First-principles data

With DFT-r2SCAN, we obtain for Sr2YPdO6 (space group P2_1/c, no. 14) a shear modulus μ of 60.0 GPa, a Young's modulus of elasticity of 158 GPa, a Poisson ratio of 0.32, a density ρ of 5.66 g/cm3, a modulus of hydrostatic compression of 143 GPa and a universal anisotropy factor AU of 0.27.

With r²SCAN+U, we obtain for Nb3MoO8 (space group Cm, no. 8) a shortest Nb–O bond length of 1.79 Å and a shortest Mo–O bond length of 2.04 Å.